Simulation summary

| formula | symmetry | case | method | result |
|---|---|---|---|---|
| Ni2Al2GeSi | #62 | - | r2SCAN meta-GGA | ratio of the second-greatest to the greatest of the three principal plasma energies 0.84; share of sunlight that a flat surface absorbs 37 %; transmittance of daylight through a film 10 nm thick 45 %; plasmonic quality −ε1/ε2 at 800 nm 2.30; reflectance at 800 nm 81 %; contrast of the reflectance between polarisations at 800 nm 1 points |
| Pd4Pt2B | #70 | - | r2SCAN meta-GGA | net moment 0.00 μB/atom |
| Pb3BiNiNb3O13 | Pc | - | r2SCAN meta-GGA | volume 14.1 Å³/atom |
| yttrium metaborate (YB3O6) | #60 | temperature: 300 | Boltzmann equation in r2SCAN | mean lattice thermal conductivity in r2SCAN at 300 K 5.9 W/(m K); lattice thermal conductivity in its worst direction at 300 K by the Boltzmann equation in r2SCAN 3.77 W/(m K); ratio of the best direction's lattice thermal conductivity to the worst's at 300 K by the Boltzmann equation in r2SCAN 2.45; mean width of the phonons, as a share of their frequency, at 300 K by the Boltzmann equation in r2SCAN 1.60 %; share of the lattice thermal conductivity that is tunnelling between modes at 300 K by the Boltzmann equation in r2SCAN 9.00 % |